Simulation summary

Crystal	Space group	Case	Method	Remark	Result
ε1-copper germanide	Pmmn, no. 59	r²SCAN meta-GGA geometry, axes labelled b, c, a from longest to shortest	PBEsol + Boltzmann transport with a constant mean free path	the same calculation in r2SCAN missed its lab check	ordinary weak-field Hall coefficient at 295 K (negative if electron-like) (field along a) 1.64 ×10⁻¹⁰ m³/C; ordinary weak-field Hall coefficient at 295 K (negative if electron-like) (field along b) 0.890 ×10⁻¹⁰ m³/C; ordinary weak-field Hall coefficient at 295 K (negative if electron-like) (field along c) 1.33 ×10⁻¹⁰ m³/C; ordinary weak-field Hall coefficient at 295 K (negative if electron-like) (averaged over directions) 1.29 ×10⁻¹⁰ m³/C
α-zirconium	P6_3/mmc, no. 194	r2SCAN-relaxed structure	r2SCAN + Boltzmann transport with a constant mean free path	this method missed its lab check	ordinary weak-field Hall coefficient at 295 K (negative if electron-like) (field along a) -2.91 ×10⁻¹⁰ m³/C; ordinary weak-field Hall coefficient at 295 K (negative if electron-like) (field along c) 0.925 ×10⁻¹⁰ m³/C; ordinary weak-field Hall coefficient at 295 K (negative if electron-like) (averaged over directions) -1.63 ×10⁻¹⁰ m³/C
HgPdLa	P-62m, no. 189	r2SCAN-relaxed structure	r2SCAN + Boltzmann transport with a constant relaxation time	this method missed its lab check on Hall coefficients for a constant mean free path	ordinary weak-field Hall coefficient at 295 K (negative if electron-like) (field along a) -2.79 ×10⁻¹⁰ m³/C; ordinary weak-field Hall coefficient at 295 K (negative if electron-like) (field along c) -0.185 ×10⁻¹⁰ m³/C; ordinary weak-field Hall coefficient at 295 K (negative if electron-like) (averaged over directions) -1.92 ×10⁻¹⁰ m³/C
InCu4Sc	F-43m, no. 216	r2SCAN-relaxed structure	PBEsol + Boltzmann transport with a constant mean free path	the same calculation in r2SCAN missed its lab check; the mean Hall coefficient's sign depends on the scattering that is assumed	ordinary weak-field Hall coefficient at 295 K (negative if electron-like) 15.1 ×10⁻¹⁰ m³/C
α-Al2BaGe2	-	relaxed using the r2SCAN functional, b the shortest axis and c the longest	r2SCAN+SOC + Boltzmann transport with a constant relaxation time	the same calculation in r2SCAN missed its lab check on Hall coefficients for a constant mean free path; its Fermi surface is small, so slight doping could change this greatly; the mean Hall coefficient's sign depends on the scattering that is assumed; so anisotropic that a polycrystal's value can lie far from the mean	ordinary weak-field Hall coefficient at 295 K (negative if electron-like) (field along a) -55.5 ×10⁻¹⁰ m³/C; ordinary weak-field Hall coefficient at 295 K (negative if electron-like) (field along b) -42.1 ×10⁻¹⁰ m³/C; ordinary weak-field Hall coefficient at 295 K (negative if electron-like) (field along c) -224 ×10⁻¹⁰ m³/C; ordinary weak-field Hall coefficient at 295 K (negative if electron-like) (averaged over directions) -107 ×10⁻¹⁰ m³/C
YAuIn	P-62m	r2SCAN structure	r2SCAN+SOC + Boltzmann transport with a constant mean free path	the same calculation in r2SCAN missed its lab check; so anisotropic that a polycrystal's value can lie far from the mean	ordinary weak-field Hall coefficient at 295 K (negative if electron-like) (field along a) 3.30 ×10⁻¹⁰ m³/C; ordinary weak-field Hall coefficient at 295 K (negative if electron-like) (field along c) 52.9 ×10⁻¹⁰ m³/C; ordinary weak-field Hall coefficient at 295 K (negative if electron-like) (averaged over directions) 19.8 ×10⁻¹⁰ m³/C
Pb5Rh4	Fmmm, no. 69	r2SCAN-optimized geometry with lattice parameters a < b < c	r2SCAN+SOC + Boltzmann transport with a constant mean free path	the same calculation in r2SCAN missed its lab check; a component's sign depends on the scattering that is assumed	ordinary weak-field Hall coefficient at 295 K (negative if electron-like) (field along a) 8.08 ×10⁻¹⁰ m³/C; ordinary weak-field Hall coefficient at 295 K (negative if electron-like) (field along b) 1.04 ×10⁻¹⁰ m³/C; ordinary weak-field Hall coefficient at 295 K (negative if electron-like) (field along c) 5.33 ×10⁻¹⁰ m³/C; ordinary weak-field Hall coefficient at 295 K (negative if electron-like) (averaged over directions) 4.82 ×10⁻¹⁰ m³/C
Lu3Ni7B2	P63/mmc	r2SCAN structure	r2SCAN+SOC + Boltzmann transport with a constant relaxation time	the same calculation in r2SCAN missed its lab check on Hall coefficients for a constant mean free path	ordinary weak-field Hall coefficient at 295 K (negative if electron-like) (field along a) -3.13 ×10⁻¹⁰ m³/C; ordinary weak-field Hall coefficient at 295 K (negative if electron-like) (field along c) -0.705 ×10⁻¹⁰ m³/C; ordinary weak-field Hall coefficient at 295 K (negative if electron-like) (averaged over directions) -2.32 ×10⁻¹⁰ m³/C
1T-TiTe2	P-3m1	r2SCAN structure	r2SCAN+SOC + Boltzmann transport with a constant mean free path	the same calculation in r2SCAN missed its lab check; without dispersion, so weakly bound layers or chains may lie too far apart; the lattice has imaginary phonons at 295 K in one or more functionals; the mean Hall coefficient's sign depends on the scattering that is assumed; so anisotropic that a polycrystal's value can lie far from the mean	ordinary weak-field Hall coefficient at 295 K (negative if electron-like) (field along a) -22.9 ×10⁻¹⁰ m³/C; ordinary weak-field Hall coefficient at 295 K (negative if electron-like) (field along c) -0.065 ×10⁻¹⁰ m³/C; ordinary weak-field Hall coefficient at 295 K (negative if electron-like) (averaged over directions) -15.3 ×10⁻¹⁰ m³/C
Ni4ZrP2	P4_2/mnm, no. 136	r2SCAN-relaxed structure	LAK + Boltzmann transport with a constant relaxation time	the same calculation in r2SCAN missed its lab check on Hall coefficients for a constant mean free path	ordinary weak-field Hall coefficient at 295 K (negative if electron-like) (field along a) 0.907 ×10⁻¹⁰ m³/C; ordinary weak-field Hall coefficient at 295 K (negative if electron-like) (field along c) 2.43 ×10⁻¹⁰ m³/C; ordinary weak-field Hall coefficient at 295 K (negative if electron-like) (averaged over directions) 1.41 ×10⁻¹⁰ m³/C
Nb5Sr2O9	P4/mmm, no. 123	r2SCAN-relaxed structure	HSE06 + Boltzmann transport with a constant relaxation time	the same calculation in r2SCAN missed its lab check on Hall coefficients for a constant mean free path; so anisotropic that a polycrystal's value can lie far from the mean	ordinary weak-field Hall coefficient at 295 K (negative if electron-like) (field along a) -7.30 ×10⁻¹⁰ m³/C; ordinary weak-field Hall coefficient at 295 K (negative if electron-like) (field along c) -2.71 ×10⁻¹⁰ m³/C; ordinary weak-field Hall coefficient at 295 K (negative if electron-like) (averaged over directions) -5.77 ×10⁻¹⁰ m³/C
AgBa	Pnma, no. 62	r2SCAN-optimized geometry with lattice parameters b < c < a	LAK + Boltzmann transport with a constant mean free path	the same calculation in r2SCAN missed its lab check; the mean Hall coefficient's sign depends on the scattering that is assumed	ordinary weak-field Hall coefficient at 295 K (negative if electron-like) (field along a) -1.20 ×10⁻¹⁰ m³/C; ordinary weak-field Hall coefficient at 295 K (negative if electron-like) (field along b) -7.55 ×10⁻¹⁰ m³/C; ordinary weak-field Hall coefficient at 295 K (negative if electron-like) (field along c) -1.33 ×10⁻¹⁰ m³/C; ordinary weak-field Hall coefficient at 295 K (negative if electron-like) (averaged over directions) -3.36 ×10⁻¹⁰ m³/C